DFT results

When Sc4O4SeS [P2/m] is calculated with HSE06 hybrid DFT, the theoretical energy band gap is 2.59 eV.